First-principles data

crystal	space group	method	remark	heat of formation [eV atom⁻¹]
Y4InGa3Se2	Pm	MS1	doubtful: it includes the strain energy of another functional's geometry	-1.18
ordered TaSi0.75Ge0.25	C2/m	optB86b-vdW	doubtful: it includes the strain energy of another functional's geometry	-0.19
CsYSe2 (cesium yttrium selenide)	R-3m	PET-OMAD-S (machine-learned potential)	-	-1.76
Cs3La3Te2S4	P1	LDA	doubtful: it includes the strain energy of another functional's geometry	-1.76
Sb2O2Se	I4/mmm	PBEsol	-	-0.97
W-Nb-Mo compound W4Nb7Mo	I4/mmm	SevenNet-l3i5 (machine-learned potential)	-	-0.09
Cu-Pt-Al compound CuPtAl2	Cmmm	MACE-MPA-0 (machine-learned potential)	-	-0.61
HfIrGe	P-6m2	mBEEF	-	-0.86
TaSi3Ge4	R3m	rSCAN	doubtful: it includes the strain energy of another functional's geometry	0.33
HfZrS3Se	Cm	optPBE-vdW	-	-1.66
Zr2CrN (zirconium chromium nitride)	R-3m	r2SCAN	-	-0.75
ordered Zr1.5Hf0.5Cu	P4/mmm	PET-OMat-S (machine-learned potential)	-	-0.10